DFT results

At the PET-MAD-S 1.6 (machine-learned potential) level, Au8Zn2Tl [C2/m] (remark: doubtful: it relaxed to a cell whose proportions differ from the given one's by over 8%; without LO-TO splitting) shows a highest-frequency Γ mode without LO–TO splitting of 182 cm-1.
According to MACE-MPA-0 (machine-learned potential), WPd₂Ni₂ [C2/m, No. 12] (remark: without LO-TO splitting) has a highest-frequency Γ mode without LO–TO splitting of 217 cm-1.
According to MACE-MPA-0 (machine-learned potential), PbPtO₄ [I4₁md, No. 109] (remark: without LO-TO splitting) has a highest-frequency Γ mode without LO–TO splitting of 607 cm-1.
According to PBEsol, CsNa₂As [R3m, No. 160] (remark: without LO-TO splitting) has a highest-frequency Γ mode without LO–TO splitting of 207 cm-1.
According to HSE06, Na₂NiH₄ [I4/mmm, No. 139] (remark: without LO-TO splitting) has a highest-frequency Γ mode without LO–TO splitting of 1506 cm-1.
At the HSE06+D3(BJ) level, C₄H₃N₃ [Pc, No. 7] (remark: without LO-TO splitting) shows a highest-frequency Γ mode without LO–TO splitting of 3299 cm-1.
According to PET-OMat-S (machine-learned potential), Mg₂ZrAg [I4/mmm, No. 139] (remark: without LO-TO splitting) has a highest-frequency Γ mode without LO–TO splitting of 269 cm-1.
At the PBEsol level, MnPt2Sn [Fm-3m] (remark: without LO-TO splitting) shows a highest-frequency Γ mode without LO–TO splitting of 179 cm-1.